HSE06 gives Bi$_{3}$SbO$_{6}$ in Pc, monoclinic (remark: doubtful: it includes the strain energy of another functional's geometry) a mixing energy relative to Bi$_{2}$O$_{3}$ and Sb$_{2}$O$_{3}$ in the P21/c structure of 7.458 meV atom⁻¹.